crystal  system  method  remark  Ru 3d5/2 core-level shift with respect to the substrate line [eV]
clean RuAl(110) surface  surface Ru atom (bonded to H, 6 Al and 4 Ru; level with the adsorbate-free surface's top heavy atom; one of 2 alike) beside reacted SiH2Cl2 (split into ClSi (on Ru), 2 × H (on Ru) and Cl (on Al and Ru)), coverage 1.00 × 10¹⁴ cm⁻²  RPBE ΔSCF on r2SCAN+rVV10 geometries  its lab check passed, but had no case like this; other products may be lower  -0.05